Compound  Space group  Theory  Density [g/cm³]  Energy above competing phases [meV/atom]  Cohesive energy [eV/atom]
AlTa3N6  No. 12  r²SCAN+rVV10  8.95  69  7.07